Crystal, Symmetry, Theory, Remark, Mixing enthalpy with respect to Pmc21 SeO₂ and Pmc21 TeO₂ [meV atom⁻¹]
TeSeO4, Pmc21, DFT-PBEsol, doubtful: it includes the strain energy of another functional's geometry, -10.20